First-principles data

LDA gives ordered CoBr2.5Cl0.5 (space group Amm2) (remark: doubtful: it includes the strain energy of another functional's geometry) a ΔH_mix relative to CoCl3 (P63/mcm) and CoBr3 (P63/mcm) of -0.245 meV/atom.